| formula | space group | case | functional | result |
|---|---|---|---|---|
| Ti3Cr2N5 | C2/m, #12 | - | GGA-PBEsol | shortest Ti nearest-neighbour distance 2.041 Å; distance from Ti to its farthest first-shell neighbor 2.132 Å |
| GeSi2N4 | Pm, #6 | -2.4% biaxial strain in the (100) plane, other dimensions held | GFN1-xTB (tight binding) | electron band mass 1.23 m0 |
| SnSi7C8 | P3m1 | +0.8% biaxial strain in the (0001) plane | PET-OMAD-S (machine-learned potential) | average volume per atom 11 Å^3/atom |
| GeSi7C8 | P3m1, #156 | - | GLLB-SC | calculated minimum direct band gap 4.479 eV |